Simulation summary

Mo₂PtS₃Se₃ (P3m1) | r2SCAN+rVV10 | atomic volume 19.8 Å³/atom
W2GeSi3 (P4mm) | DFT-HSE06 | atomic volume 13.8 Å³/atom
CdAuNi₂ (P4/mmm) | DFT-PBEsol | atomic volume 14.0 Å³/atom
MoWTaZr (Pm) | PET-OMat-S (machine-learned potential) | atomic volume 17.8 Å³/atom